DFT-r2SCAN predicts that an O atom (neighbours Ga at 1.99 Å (which has 5 O), In at 2.07 Å (5 O), In at 2.07 Å (4 O); 3.12 Å from the defect) at an O vacancy holding one H (charge +1; as H on metal; the missing O was bonded to 2 In, 1 Ga and 1 Zn; nearest metals In at 2.0 Å, Zn at 2.2 Å, In at 2.8 Å, Ga at 3.3 Å and Ga at 3.5 Å) in amorphous InGaZnO₄ cooled from the melt at 270 K/ps (remark: not checked against measurements; a learned potential made the glass; includes a lasting rearrangement of the glass; without the cell's charged background, about 0.2 eV higher per unit of positive charge; with the core hole its sign may differ) has an initial-state chemical shift of the O 1s binding energy from its mean in the defect-free film of 0.01 eV and an initial-state oxygen 1s core-electron binding energy minus that of the same atom without the defect of -0.46 eV. a collision-limit estimate on PBE0-D3(BJ) gives the gas-phase reaction HfEt(NMe2)3 → Hf(NMe2)3 + Et (remark: not checked against measurements) an upper limit of log10 k∞ (k∞ in s⁻¹) at 200 °C of -13.2, an upper limit of log10 k∞ (k∞ in s⁻¹) at 300 °C of -7.5 and an upper limit of log10 k∞ (k∞ in s⁻¹) at 400 °C of -3.5. HSE06 at r²SCAN's lattice gives a H–Ga defect pair (Hᵢ–Ga_Si) in zinc-blende Si₀.₅Ge₀.₅ (an ordered alloy, charge 0, Cs symmetry, local vibrational mode: the highest of 4 found about its light atoms, mainly a stretch of Ge-H) (remark: rough, as the stretch pulls hard on its neighbours) a harmonic vibrational frequency (64-site supercell, single k-point) of 2047 1/cm. HISS + one-dimensional multiphonon theory with HSE06 coupling gives Os substituting for Zr in m-ZrO₂ (spin state with total moment 1 μB for defect charge -1 and 0 μB for defect charge -2) (remark: the carrier changes its orbital on the way; such values missed their lab check badly, and real capture can be far faster) a direct multiphonon-emission cross section for conduction-band electron capture at room temperature, q = -1 of 1.1e-16 cm². RPBE on rescaled rev-vdW-DF2 geometries predicts that B in place of one Si atom 4.2 Å below the Si-terminated MnP-type RhSi(011) surface (axes b < a < c) (remark: the same calculation in rev-vdW-DF2 missed its lab check on pure metals) has a ΔE for host + BH₃(g) → host with B in place of one Si + 3/2 H₂(g) + Si(s) of 1.07 eV. DFT-PBEsol gives a single Rh adatom supported on a MoS₂ monolayer sheet (remark: the same calculation in r2SCAN+rVV10 missed its lab check on barriers) a lowest-barrier direction's hop activation energy of 0.869 eV. B3LYP-D4/C-PCM predicts that HF/H₃O⁺-mediated cleavage of the Nb–N bond in aqueous solution (oxidised niobium nitride surface modelled as a NbO(OH)₂-NHNbO(OH)₂ cluster) (with 3 extra waters treated explicitly, 1 mol L⁻¹ preassembled etchant, metal first coordinates the incoming group) (remark: this method missed its lab check; the metal has fewer neighbors than in many solids, so may react far more easily than its film; the metal may hold too few waters; ωB97M-V's barriers on metals are below measured ones; forms with a further bridge, which can be much lower, were left out) has a free energy difference at 25 °C between the two points that fix the ωB97M-V barrier (upper minus lower) of 36.6 kJ/mol. RPBE//rev-vdW-DF2 predicts that the elementary step HCN* + * → CH* + N* on Ir(111) has an intrinsic activation energy of the surface step, from the adsorbed reactant of 0.91 eV and an ETS relative to the gas-phase reactant of 0.23 eV.